Simulation summary

[LDA] hexagonal CuGaU [P6₃/mmc], (10-10) surface, 4.0 Å slab: magnetic moment = 0.9 μB per atom
[HISS] hexagonal AlFe₃Si₂ [P6/mmm]: magnetic moment = 1.0 μB per atom
[PBEsol+SOC] monoclinic NdP₅ [P2₁/m], (0 0 1) surface, 10.4 Å slab: magnetic moment = 0.5 μB per atom
[r2SCAN] orthorhombic B₃FeMn [Cmcm], (0 0 1) surface, 5.9 Å slab: magnetic moment = 0.8 μB per atom
[HSE06] Rb3TiCl6 [R-3]: magnetic moment = 0.1 μB per atom
[r2SCAN] tetragonal Co₂NiPd [I-4m2], (1 0 0) surface, 3.6 Å slab: magnetic moment = 1.3 μB per atom
[PBEsol+SOC] PrRuSi2 [P21/m]: magnetic moment = 0.5 μB per atom
[HSE06+D3(BJ)] rhombohedral Te₈Ti₃V [R-3m] (remark: doubtful: the cells may be in different spin or electronic states, so their differences needn't come from the stated change): magnetic moment = 0.1 μB per atom
[LDA] cubic CoV [Pm-3m]: magnetic moment = 0.8 μB per atom
[PBEsol+SOC] orthorhombic thallium manganese chloride [Pnma]: magnetic moment = 1.0 μB per atom
[MVS] Nb3Mo2CrC5N [Cm] (remark: not the ground state): magnetic moment = 0.2 μB per atom
[HSE06] hexagonal NiScTi [P-62m], (10-10) surface, 3.6 Å slab: magnetic moment = 0.5 μB per atom
[HSE06] NiCu [I41/amd], (001) surface, 12.2 Å film: magnetic moment = 0.4 μB per atom
[HISS] AgCo₂F₈Ni, (010) thin film, slab thickness of about 10 Å, surface indexed in the ordered cell (remark: not the ground state): magnetic moment = 0.8 μB per atom
[PBEsol] Mn2Ga5, (100) film, about 9 Å thick, with Al for the outermost Ga: magnetic moment = 0.7 μB per atom
[LAK] tetragonal GeMn₂NV [I4/mcm] (remark: doubtful): magnetic moment = 1.1 μB per atom
[r2SCAN] V2Ni3 [Cmcm]: magnetic moment = 0.4 μB per atom
[PBEsol] triclinic iron tetranitride [P-1], (1 1 0) surface, 3.6 Å slab: magnetic moment = 0.4 μB per atom
[PBEsol] tetragonal Li₃O₄U [I4/mmm]: magnetic moment = 0.1 μB per atom
[HSE06] monoclinic Cl₄F₂MoNa₂ [C2/m]: magnetic moment = 0.2 μB per atom
[PBEsol] zircon-type CrEuO₄, (1 0 0) surface, 7.3 Å slab: magnetic moment = 1.2 μB per atom
[HSEsol] tetragonal BFeSr [P4/nmm], (1 0 0) surface, 3.7 Å slab (remark: doubtful): magnetic moment = 0.6 μB per atom
[r2SCAN] tetragonal Co₂PdSc₃ [P4/mmm], (1 1 0) surface, 4.4 Å slab: magnetic moment = 0.2 μB per atom
[PBEsol] GdOCl [P4/nmm], (100) surface, 9.7 Å film: magnetic moment = 2.3 μB per atom
[HSE06] Sc2FePt, (110) film, about 11 Å thick: magnetic moment = 0.3 μB per atom
[PBEsol] orthorhombic CuK₂Se₄V [Fddd], (1 0 0) surface, 6.9 Å slab (remark: doubtful: the run may have ended in a false, metastable or unconverged electronic or spin state): magnetic moment = 0.1 μB per atom
[PBEsol] cubic CoHfInIr [F-43m], (1 1 0) surface, 9.0 Å slab (remark: doubtful: the cells may be in different spin or electronic states, so their differences needn't come from the stated change): magnetic moment = 0.0 μB per atom
[r2SCAN] GaV₂, (110) thin film, film thickness ~11 Å: magnetic moment = 0.4 μB per atom
[WC] orthorhombic MgNi₅ [Cmmm], (0 1 0) surface, 10.7 Å slab: magnetic moment = 0.4 μB per atom
[PBEsol] NbV3O8 [C2/m]: magnetic moment = 0.2 μB per atom
[PBEsol] tetragonal CoTi₄Zr [P4/mmm], (1 1 0) surface, 8.4 Å slab: magnetic moment = 0.0 μB per atom
[HISS] rhombohedral CrInO₃ [R-3]: magnetic moment = 0.6 μB per atom